| Compound | Symmetry | System | Functional | Remark | Static dielectric constant | experimental value |
|---|---|---|---|---|---|---|
| ZrBi2SrO6 | R3, rhombohedral | under 2 GPa | r2SCAN meta-GGA | - | 37.2 | - |
| InGaSc2N4 | R3m | on the lattice of InGaAl2N4 | DFT (PBEsol) | - | 11.4 | - |
| GaCdInF6 | P312, trigonal | +1.2% biaxial strain parallel to (0001) | r2SCAN meta-GGA | - | 11.7 | - |
| AuGeP | R3m, rhombohedral | - | DFT (PBEsol) | doubtful | 14.5 | - |
| α-PbO2-type GeO2 | Pbcn | +1.5% biaxial strain in the (001) plane | DFT (PBEsol) | - | 15.3 | unstrained GeO2 (phase not stated): static permittivity = 7.44 (in the basal plane, 298 K, infrared) |
| SiGeSe4O12 | P-1, triclinic | - | r2SCAN+D3(BJ) | - | 7.3 | - |
| BeCsCl3 | Cmc2_1, orthorhombic | - | r2SCAN meta-GGA | - | 5.2 | - |
| SnCaKRbO4 | P2/m, monoclinic | +1.5% biaxial strain parallel to (001) | DFT (PBEsol) | - | 12.6 | - |
| PbMgSe2 | P-3m1, trigonal | - | DFT (PBEsol) | doubtful | 38.8 | - |
| NaSeO4 | P-1, triclinic | - | DFT (PBEsol) | - | 6.3 | - |
| copper(I) tetracyanoborate | P-43m, cubic | +1.2% biaxial strain parallel to (111) | DFT (PBEsol) | - | 3.4 | - |
| CuK4CsO2Se | P4/mmm, tetragonal | uniaxial strain ε = -0.75% along [001] | r2SCAN+D3(BJ)-ATM | - | 7.8 | - |
| MgSe | R3m | - | DFT (PBEsol) | - | 7.3 | - |
| ZrBi2CaO6 | R3, rhombohedral | under 6 GPa | r2SCAN+D3(BJ) | - | 35.8 | - |
| LiBC4P4 | P-43m, cubic | - | r2SCAN meta-GGA | - | 3.7 | - |
| half-Heusler CoVGe | - | - | DFT (PBEsol) | doubtful | 43.6 | - |